Calculated properties

| Compound | System | Functional | Remark | Activation energy from the adsorbed reactant [eV] |
|---|---|---|---|---|
| reaction Ru(chd)(CO)2* → Ru(chd)(CO)* + CO* on Ru(0001) | chd: 1,3-cyclohexadiene | RPBE//rev-vdW-DF2 | the top lies below the separated reactants or products | 0.27 |
| elementary step Mo(N(CH₃)₂)(ads) → Mo(ads) + N(CH₃)₂(ads) on the Mo(111) surface | - | r2SCAN+rVV10//rev-vdW-DF2 | the same calculation in rev-vdW-DF2 missed its lab check | 1.08 |